First-principles data

According to r2SCAN meta-GGA, the Rh$_\text{Si}$ defect in Ti$_{5}$Si$_{3}$ (pentatitanium trisilicide) (space group P6$_{3}$/mcm, No. 193) has a magnetic moment of Rh of 0 μB, a relaxation volume of 1.9 Å³, a shortest Rh-Ti distance of 2.62 Å and a shortest Rh-Si distance of 2.88 Å.
At the r2SCAN meta-GGA level, interstitial Rh in Hf (space group P63/mmc) shows a magnetic moment of Rh of 0 μB, a relaxation volume of 21.6 Å³ and a shortest Rh-Hf distance of 2.45 Å.